Computed values

Formula & Space group & Case & Theory & Remark & Result & experiment \\
\hline
intermetallic RhNi$_{4}$Cu$_{4}$ & I4/mmm, No. 139 & (001) facet, 3.5 Å film & HSE06 hybrid DFT & - & average DOS within approximately ±0.2 eV of the Fermi level 0.287 states/eV per atom; spin polarization near the Fermi level -3.99 %; maximum local spin moment 0.919 Bohr magnetons & - \\
intermetallic Nb$_{5}$Ru & P4/mmm, No. 123 & (110) facet, 9.1 Å film & GGA-PBEsol & - & surface energy σ 2.53 J/m2 & - \\
intermetallic LaPtSn & P31m, No. 157 & point defect Al$_\text{Sn}$, 1 in 9 & GGA-PBEsol & - & average DOS within approximately ±0.4 eV of the Fermi level 0.342 states/eV per atom & - \\
coesite (SiO$_{2}$) & - & point defect Ir$_\text{Si}$ (site 2 of 2), 1 in 8 & HSE06 hybrid DFT & - & a-axis length 7.565 Å; b-axis lattice constant 12.00 Å; lattice parameter c 7.178 Å; average distance from the dopant site to its 4 nearest neighbors 1.904 Å; relative change in mean atomic volume 0.934 % & - \\
ZrSn$_{4}$S$_{2}$Se$_{8}$ & P3m1, No. 156 & neutral point defect Va$_\text{Se}$ (site 1 of 8), 45-atom cell, from the pure elements & DFT-LDA & doubtful: it includes the strain energy of another functional's geometry & E$_{form}$ 1.26 eV & - \\
ZrPtGa2 & Pnma & - & r2SCAN meta-GGA & - & a-axis length 6.622 Å; b-axis lattice constant 4.082 Å; lattice parameter c 9.904 Å & - \\
Ti$_{2}$BN & Cmcm, No. 63 & (100) facet, 6.2 Å film & GGA-PBEsol & - & average DOS within approximately ±0.2 eV of the Fermi level 0.576 states/eV per atom & - \\
intermetallic ScAgGa & P6$_{3}$/mmc, No. 194 & (11$\bar{2}$0) facet, 4.4 Å film & GAM & - & work function Φ 3.87 eV & - \\
ZrTiO4 & I41md & neutral O vacancy (next to 2 Ti and 1 Zr), 36-atom cell, from the pure elements & GGA-PBEsol & - & E$_{form}$ 5.63 eV & - \\
CsAuO & I4/mmm & - & MACE-MPA-0 (machine-learned potential) & - & modulus of rigidity (Hill average) 8.39 GPa; Hill Young's modulus E$_{H}$ 22.43 GPa; stiffness matrix element C11 33.69 GPa; stiffness matrix element C12 14.61 GPa; stiffness matrix element C13 16.54 GPa; stiffness matrix element C33 46.08 GPa & - \\
Fe$_{2}$CoB$_{2}$ (iron cobalt boride) & P4/mbm, No. 127 & (101) facet, 6.3 Å film & GGA-PBEsol & - & average DOS within approximately ±0.2 eV of the Fermi level 0.909 states/eV per atom; spin polarization near the Fermi level -37.36 %; maximum local spin moment 2.194 Bohr magnetons & - \\
intermetallic Ta$_{6}$Zn$_{7}$ & R$\bar{3}$m, No. 166 & (10$\bar{1}$1) facet, 8.5 Å film & r2SCAN+SOC & - & average DOS within approximately ±0.2 eV of the Fermi level 0.862 states/eV per atom & - \\
intermetallic VPd$_{2}$Ag & P4/mmm, No. 123 & (110) facet, 9.8 Å film & HSE06 hybrid DFT & - & average DOS within approximately ±0.2 eV of the Fermi level 0.546 states/eV per atom & - \\
intermetallic MnNiCu$_{2}$ & I4/mmm, No. 139 & (100) facet, 7.0 Å film & GGA-PBEsol & - & magnetic moment per atom 1.09 μ_B/atom & - \\
ZrSnS$_{4}$ (zirconium tin sulfide) & C2/c, No. 15 & two-dimensional crystal, 2 layers & rev-vdW-DF2 & - & electron effective mass 0.54 m_0 & - \\
Ta$_{2}$Ni$_{4}$AlGe$_{5}$ (tantalum nickel aluminum germanide) & I4/mmm, No. 139 & - & BEEF-vdW & - & average DOS within approximately ±0.4 eV of the Fermi level 0.486 states/eV per atom & - \\
TiGeO$_{4}$ & I$\bar{4}$m2, No. 119 & (100) facet, 3.7 Å film & r2SCAN meta-GGA & - & IP 8.46 eV & - \\
Ir2Si & Pnma & Cu substituting for Si, 1 in 8 & PET-OMAD-S (machine-learned potential) & - & ΔE$_{sub}$ 2.19 eV & - \\
Fe4Al3B2 & P4/mmm & Zn substituting for Al (next to 2 Al, 4 B and 8 Fe), 1 in 12 & DFT-LDA & doubtful: it includes the strain energy of another functional's geometry & ΔE$_{sub}$ 1.19 eV & - \\
IrB (iridium boride) & P4/nmm, No. 129 & (100) facet, 17.1 Å film & r2SCAN meta-GGA & - & mean nearest-neighbour (NN) spacing 2.041 Å; vertical distance between the film's topmost and bottommost nuclei 15.62 Å; minimum atomic pair distance r$_{min}$ 1.945 Å & - \\
rhombohedral Bi2Se3 & R-3m & Ti substituting for Bi, 1 in 14 & HSE06+D3(BJ) & - & theoretical HOMO-LUMO gap 0.686 eV; net μ$_{spin}$ per cell 1 Bohr magnetons; maximum local spin moment 0.923 Bohr magnetons & - \\
Cd3 S1 Se1 Te1 & Cc & (010) facet, 3.8 Å thick layer & DFT-LDA & doubtful: it includes the strain energy of another functional's geometry & surface energy σ 0.32 J/m2 & - \\
Bi$_{2}$Ge$_{3}$O$_{9}$ & P6$_{3}$/m, No. 176 & - & DFT-LDA & doubtful: it includes the strain energy of another functional's geometry & formation enthalpy -1.77 eV/atom & - \\
NdSbTe & P4/nmm, No. 129 & (001) facet, 9.2 Å film & r2SCAN+SOC & - & work function Φ 5.17 eV & - \\
ramsdellite TiO$_{2}$ & Pnma, No. 62 & point defect H$_\text{O}$ (site 2 of 2), 1 in 16 & rMS-RPBEl & - & theoretical largest gap near E$_{F}$ 2.493 eV; theoretical HOMO-LUMO gap 0.204 eV & undoped TiO2 (phase not stated): band gap = 3.1 eV (approximate) \\
K4BeAs2 & R-3m & Se substituting for As, 1 in 8 & r2SCAN meta-GGA & - & a-axis length 5.732 Å; lattice parameter c 25.96 Å; ⟨d$_{NN}$⟩ at the dopant site 2.058 Å; relative change in mean atomic volume 2.425 % & - \\
Mg3TiNi4 & P4/mmm & (110) surface, 6.3 Å film & HISS & - & average DOS within approximately ±0.2 eV of the Fermi level 0.418 states/eV per atom & - \\
rock-salt NpS & - & (001) facet, 8.1 Å film & r2SCAN meta-GGA & - & work function Φ 2.37 eV & - \\
intermetallic Hf$_{4}$FePt & P4/mcc, No. 124 & (101) facet, 8.3 Å film & r2SCAN+rVV10 & - & average DOS within approximately ±0.2 eV of the Fermi level 0.982 states/eV per atom & - \\
Ta$_{5}$Cu$_{4}$Ge$_{4}$ (tantalum copper germanide) & I4/m, No. 87 & (101) facet, 6.9 Å film & HSE06 hybrid DFT & - & average DOS within approximately ±0.2 eV of the Fermi level 0.345 states/eV per atom & - \\
BeTl2GeTe4 & I-42m & (001) surface, 13.1 Å film & HSEsol & - & theoretical bandgap energy 0.76 eV & - \\
Na3Bi & P-3c1 & (10-11) surface, 10.3 Å film & r2SCAN meta-GGA & - & IP 3.29 eV & - \\